Simulation summary

Compound & Symmetry & Case & Functional & Lowest optical phonon at the zone centre (negative if imaginary) [cm⁻¹] \\
\hline
YMn2Sn2 & I4/mmm & on the lattice of YMn2Ge2 & r2SCAN meta-GGA & 68.22 \\